First-principles data

Calculations on intermetallic BaAu₂AlSn (space group No. 129) with r²SCAN yield an atomic volume of 24.5 A^3/atom.
Calculations on the rubidium sodium silver selenide RbNaAg₂Se₂ (space group No. 12) with r²SCAN yield a directionally averaged hole effective mass (harmonic mean) of 1.224 mₑ.
Calculations on the sodium beryllium lead phosphide Na₂BePbP₂ (space group No. 156) (-3% equibiaxial strain in (0001), other strain components zero) with r²SCAN yield an E_strained − E_unstrained of 18.86 meV/atom and a mean in-plane normal stress in the tension-positive convention of -4.935 GPa.
Calculations on SbGa₄PAs₄ (space group No. 160) with PBEsol yield a density of states within about 0.2 eV of the Fermi energy of 0.336 states/eV per atom.
Calculations on Pd3Pt3Si8 (space group P2/m) with PET-OMat-S (machine-learned potential) yield an atomic volume of 16.2 A^3/atom.
With HSE06, we obtain for intermetallic TiPt₂Al₅ (space group No. 139) a lowest zone-center optical phonon frequency (negative if imaginary) of 84.00 1/cm.
With SevenNet-0 (machine-learned potential), we obtain for intermetallic Mg₂Ta₂Sc (space group No. 139) an elastic constant C11 of 107.0 GPa, an elastic constant C12 of 82.00 GPa, an elastic constant C13 of 74.46 GPa, an elastic constant C33 of 129.4 GPa and an elastic constant C44 of 23.89 GPa.
With HSE06, we obtain for PdSiS (space group Pca21) a calculated minimum vertical band gap of 1.268 eV.
Calculations on F (space group I4/m) with rev-vdW-DF2 yield an average electron effective mass of 2.99 mₑ.
With B3PW91, we obtain for Lu₃Si₅N₉O (space group No. 57) a calculated minimum vertical band gap of 4.855 eV.
Calculations on Ag₂Mg₃P₂S (space group No. 123) with r²SCAN yield a density of states within about 0.2 eV of the Fermi energy of 0.338 states/eV per atom.
Calculations on In3Al2N4Sb (space group R3m) with r²SCAN yield a calculated bandgap of 0.00 eV.
With LDA, we obtain for Au7Ni3 (space group C2/m) a density of states within about 0.2 eV of the Fermi energy of 0.876 states/eV per atom.
With HISS, we obtain for C₆H₄ClNO₂ (space group No. 2) (external pressure of 4.5 GPa) an average electron effective mass of 0.99 mₑ.
Calculations on intermetallic SrCuBi (space group No. 129) with r²SCAN (remark: without LO-TO splitting) yield a highest Γ-point phonon frequency of 128 1/cm.
With rVV10, we obtain for C₁₈H₁₅ClF₃NO (space group No. 1) (remark: doubtful: the cell isn't fully relaxed; without LO-TO splitting) a highest Γ-point phonon frequency of 3303 1/cm.
Calculations on intermetallic MoCu (space group No. 51) with TM yield an E_f of 0.25 eV/atom.
With rVV10, we obtain for silicon monotelluride (space group No. 5) (+1% uniaxial strain parallel to [100]) an atomic volume of 31.3 A^3/atom.
Calculations on intermetallic MoFe₄Au (space group No. 216) with HSE06 (remark: doubtful) yield a density of states within about 0.2 eV of the Fermi energy of 0.343 states/eV per atom, a spin polarisation near the Fermi level of -45.09 % and a maximum site-projected spin moment of 2.760 μB.
With PET-OMat-S (machine-learned potential), we obtain for intermetallic Co₄Rh₅Zn (space group No. 123) (-1% uniaxial strain parallel to [100]) an atomic volume of 12.8 A^3/atom.
With PBEsol, we obtain for the strontium manganese fluoride SrMnF₆ (space group No. 149) an elastic constant C44 of 32.22 GPa, a maximum site-projected spin moment of 2.693 μB, a magnetocrystalline anisotropy energy (MAE, easy axis positive) of -0.005 meV/atom, a magnetocrystalline anisotropy energy density (positive for an easy axis) of -0.050 MJ/m³, a polycrystalline Poisson's ratio ν (Hill average) of 0.344 and a polycrystalline longitudinal sound velocity of 3.946 km/s.
Calculations on ZnCoBa₂O₂S₂ (space group No. 156) with LDA+U yield a magnetic moment of 0.38 μ_B/atom.
Calculations on the chromium hafnium carbide Cr₂Hf₂C₃ (space group No. 160) (+2% equibiaxial strain in (101̄0), other strain components zero) with TASK (remark: doubtful: the average over energy may be far from the value at the Fermi level itself, and can even change the other way) yield a density of states within about 0.2 eV of the Fermi energy of 0.227 states/eV per atom.
Calculations on RuGe2 (space group P4/mmm) (on the lattice of RuSi2) with WC (remark: doubtful) yield a mean Fermi velocity ⟨vF⟩ of 3.814 10⁵ m/s.